1. AlIn5Te3Se3, atomically thin sheet: LAK (remark: doubtful) electron affinity 3.66 eV
2. GaAlO3 in R32, N substituting for O (site 1 of 2), 1 in 24: PBEsol unit-cell parameter a 4.909 Å, lattice parameter c 13.23 Å, mean dopant–neighbour distance over the 4 closest atoms 1.978 Å, relative change in mean atomic volume 0.550 %